Calculations on BiAlO3 (space group R3c) (cell parameters taken from InAlO3) with r2SCAN meta-GGA yield an average nearest-neighbor distance ⟨d_NN⟩ of 1.927 Å and a mean bond length between the Bi site and its 6 nearest neighbours of 2.380 Å.
With GGA-PBEsol, we obtain for Sc2RuPd (space group P4/mmm) (cell parameters taken from Sc2RuNi) an average nearest-neighbor distance ⟨d_NN⟩ of 2.708 Å and a mean bond length between the Pd site and its 8 nearest neighbours of 2.760 Å.
Calculations on Na2SrPbCl6 (space group R3) (+1.12% [11-20]/[1-100] shear strain) with r2SCAN meta-GGA yield an average nearest-neighbor distance ⟨d_NN⟩ of 2.785 Å, a minimum first-shell distance around Sr of 2.887 Å and a distance from strontium to the furthest atom in its first coordination sphere of 2.930 Å.
Calculations on NiC2N2SeS (space group Cm) (+3% [010] uniaxial strain, lateral dimensions fixed) with r2SCAN+rVV10 yield an average nearest-neighbor distance ⟨d_NN⟩ of 1.432 Å, a minimum first-shell distance around N of 1.162 Å and a distance from nitrogen to the furthest atom in its first coordination sphere of 1.166 Å.
Calculations on CaAl2S4 (space group R-3m) (+1.5% [1-100]/[0001] shear strain) with HSE06+D3 yield an average nearest-neighbor distance ⟨d_NN⟩ of 2.287 Å, a minimum first-shell distance around S of 2.145 Å and a distance from sulfur to the furthest atom in its first coordination sphere of 2.357 Å.
With r2SCAN meta-GGA, we obtain for Sn5Ge2Si3 (space group Imm2) (-2.4% biaxial strain parallel to (100), zero out-of-plane strain) an average nearest-neighbor distance ⟨d_NN⟩ of 2.540 Å, a minimum first-shell distance around Si of 2.413 Å and a distance from silicon to the furthest atom in its first coordination sphere of 2.574 Å.
Calculations on Na2PbGeSe4 (space group Cm) (+2.25% biaxial strain parallel to (010), zero out-of-plane strain) with HSE06 hybrid DFT yield an average nearest-neighbor distance ⟨d_NN⟩ of 2.591 Å, a minimum first-shell distance around Ge of 2.353 Å and a distance from germanium to the furthest atom in its first coordination sphere of 2.412 Å.
With r2SCAN meta-GGA, we obtain for hexagonal VSi2 (+1.5% [11-20]/[1-100] shear strain) an average nearest-neighbor distance ⟨d_NN⟩ of 2.471 Å, a minimum first-shell distance around V of 2.487 Å and a distance from vanadium to the furthest atom in its first coordination sphere of 2.669 Å.